DFT results

1. single tungsten adatom on Mo(110) whose surface layer is a quarter Pd: r2SCAN+rVV10 (remark: the added element's arrangement is assumed) distance to the nearest Mo atom (at its lowest site) 2.35 Å, height above the clean surface's outermost atom (at its lowest site) 1.68 Å, Bader charge (at its lowest site) -0.05 e, magnitude of its Hirshfeld spin moment (at its lowest site) 0.00 μB